Simulation summary

Q: What does hybrid DFT (HSE06) give for CdY<sub>2</sub>S<sub>4</sub> thiospinel?
A: The volume per atom is 25.4 A^3/atom.

Q: What does hybrid DFT (HSE06) give for Al<sub>3</sub>CuAs<sub>2</sub>Se<sub>2</sub> (space group P-4m2)?
A: The computed energy gap is 2.05 eV.

Q: What does DFT (r2SCAN) give for Al<sub>2</sub>BiLaO<sub>6</sub> (space group Imm2) (remark: without LO-TO splitting)?
A: The highest Γ-point phonon frequency is 764 1/cm.

Task: estimate the DFT (r2SCAN) result for the (10-10) surface of Co2Al5 (space group P63/mmc) (no spin).
Answer: surface energy 1.76 J/m^2

Q: What does DFT (r2SCAN) give for PrSr<sub>2</sub>SbO<sub>6</sub> (space group Fm-3m)?
A: The volume per atom is 15.5 A^3/atom.

Q: What does DFT (r2SCAN) give for L12 titanium trialuminide (space group Pm-3m)?
A: The D<sub>calc</sub> is 3.45 g/cm3, the formation energy ΔE<sub>cp</sub> relative to the most competing phases is 33 meV per atom, the cohesive energy E<sub>c</sub> is 4.27 eV atom⁻¹ and the DOS(E<sub>F</sub>) is 0.55 per eV per atom.
As measured, TiAl3 (D0_22, I4/mmm) has a density of 3.369 g/cm³.

Q: What does r²SCAN+rVV10 give for ZrSc<sub>3</sub>O (space group P4/mmm)?
A: The heat of formation is -1.21 eV atom⁻¹.

Task: estimate the DFT (r2SCAN) result for the InHf<sub>3</sub>N(1 3 0) surface (space group Cmcm).
Answer: vacuum work function 3.93 eV

Task: estimate the DFT (r2SCAN) result for SnTi<sub>2</sub>O<sub>6</sub> (space group P-31m).
Answer: ion-clamped dielectric constant 5.65, minimum optical phonon frequency at q = 0 -28 1/cm and maximum zone-center phonon frequency with LO-TO splitting 769 1/cm

Task: estimate the G0W0 from r²SCAN (with r²SCAN's spin-orbit coupling added) result for In<sub>5</sub>As<sub>3</sub>Se<sub>3</sub> (space group Pmm2).
Answer: minimum vertical band gap from one-shot GW with spin-orbit coupling 1.03 eV and computed offset of the smallest direct gap above the band gap in G0W0 with SOC 0.03 eV

Q: What does r²SCAN+rVV10 give for the (30-31) surface of hexagonal BaTiS3 (space group P63/mmc)?
A: The surface energy is 0.53 J/m^2.

Task: estimate the the Boltzmann equation for a metal (on r²SCAN's electron-phonon coupling, with PBEsol's spin-orbit correction) result for In<sub>2</sub>Pd<sub>8</sub>Sb (space group P4/mmm).
Answer: electronic mean free path ℓ at T = 300 K from r²SCAN, with any spin–orbit coupling correction included 21.3 nm, phonon contribution to the electrical resistivity at 300 K 10.52 μΩ-cm, r2SCAN square-wire resistivity ρ (w = 8 nm, T = 300 K, any SOC correction included) 36.6 μΩ-cm, electron Drude lifetime τ<sub>D</sub> at T = 300 K from r2SCAN, with spin–orbit correction if any 27.3 fs, ρ<sub>max</sub>/ρ<sub>min</sub> over directions (r2SCAN, SOC-corrected where applicable) 1.04 and minimum over directions of the phonon-limited resistivity ρ at 300 K (r2SCAN, with SOC correction if any) 10.41 μΩ-cm

Task: estimate the r²SCAN+rVV10 result for GeNbTe6 (space group C2/m).
Answer: D<sub>calc</sub> 6.61 g/cm3, formation energy ΔE<sub>cp</sub> relative to the most competing phases 25 meV per atom, cohesive energy E<sub>c</sub> 3.46 eV atom⁻¹ and DOS(E<sub>F</sub>) 0.43 per eV per atom

Task: estimate the r²SCAN, of the electrons alone, at long wavelengths result for Sc2MoO6 (space group P42/mnm).
Answer: birefringence 0.096 and RI 2.379

Q: What does DFT (r2SCAN) give for β-calcium orthosilicate (space group P2<sub>1</sub>/c)?
A: The net magnetization is 0.00 μB per atom.

Q: What does DFT (r2SCAN) give for ZnRu<sub>3</sub>Nb<sub>2</sub> (space group P-3m1)?
A: The volume per atom is 14.9 A^3/atom.

Q: What does DFT (r2SCAN) give for Al<sub>4</sub>Hf<sub>2</sub>C<sub>5</sub> (space group R-3m)?
A: The volume per atom is 11.8 A^3/atom.

Task: estimate the Meep, on r²SCAN result for AgPt<sub>3</sub>La<sub>4</sub> (space group Pmm2).
Answer: wire-grid PER at 248 nm 26.1 dB and pass-axis transmittance of the wire grid at 248 nm 45 %

Q: What does DFT (r2SCAN) give for Rh<sub>5</sub>NiTa<sub>2</sub> (space group Pbam)?
A: The heat of formation is -0.60 eV atom⁻¹.

Q: What does DFT (r2SCAN) give for the Al<sub>2</sub>Ta(0 1 3) surface (space group Pnma)?
A: The vacuum work function is 4.55 eV.

Task: estimate the strained cells' levels (r²SCAN, without spin-orbit coupling) result for MgIn2S4 (space group Fd-3m).
Answer: deformation potential constant E<sub>1</sub> for electrons 2.3 eV

Task: estimate the r²SCAN, for the best-conducting or the mean polarisation result for NiSr<sub>2</sub>Si (space group R3m) (remark: above a zero of ε1 at 3.56 eV that is too damped to count).
Answer: lowest plasmon energy (best-conducting or mean polarization) 10.78 eV

Q: What does vdW-DF-cx give for SiS2 (space group P21/c)?
A: The D<sub>calc</sub> is 2.26 g/cm3 and the formation energy ΔE<sub>cp</sub> relative to the most competing phases is -416 meV per atom.
In experiments on SiS2 (Ibam), the density is 2020 kg/m³ (298 K).

Q: What does DFT (r2SCAN) give for Ba2PdSn3 (space group P6/mmm)?
A: The heat of formation is -0.77 eV atom⁻¹.

Task: estimate the phonons at Γ and the response to a field (r²SCAN) result for Ga<sub>2</sub>Cu<sub>2</sub>SeS<sub>3</sub> (space group C2).
Answer: AMSET input static dielectric constant ε<sub>0</sub> 10.2 and effective phonon energy for polar optical scattering 38 meV

Q: What does DD-r²SCANH with spin-orbit coupling give for perovskite GaYO<sub>3</sub>?
A: The computed energy gap is 6.94 eV.

Task: estimate the DFT (r2SCAN) result for the InCu<sub>4</sub>Y(3 1 1) surface (space group F-43m).
Answer: surface energy 1.53 J/m^2

Q: What does DFT (r2SCAN) give for ZrY<sub>3</sub>N<sub>4</sub> (space group R-3m)?
A: The volume per atom is 13.9 A^3/atom.

Q: What does DFT (r2SCAN) give for V<sub>2</sub>Hf<sub>2</sub>C<sub>3</sub> (space group C2/m)?
A: The volume per atom is 12.1 A^3/atom.

Task: estimate the Boltzmann equation in r²SCAN result for lithium orthotitanate (space group Cmcm).
Answer: fractional contribution of intermode tunnelling to κ<sub>ph</sub> at T = 300 K from the phonon Boltzmann equation in r2SCAN 7.13 %, ratio of maximum to minimum directional lattice thermal conductivity at 300 K from the Boltzmann transport equation with the r2SCAN functional 1.46, smallest eigenvalue of the κ<sub>L</sub> tensor at 300 K (r2SCAN-BTE) 8.31 W/(m·K), mean phonon Γ/ω at 300 K (r2SCAN BTE) 2.09 % and average lattice thermal conductivity at 300 K (r2SCAN) 10.03 W/(m·K)

Task: estimate the DFT (r2SCAN) result for Pd<sub>3</sub>Sm<sub>2</sub>Si<sub>5</sub> (space group Ibam) (remark: 4f levels left out).
Answer: computed energy gap 0.00 eV

Q: What does Meep, on r²SCAN with the gap of HSE06 give for NiBa<sub>2</sub>TeO<sub>6</sub> (space group R-3m)?
A: The dense-line contrast of the mask is 99.9 % and the reticle-induced offset in best focus between two pitches is 20.7 nm.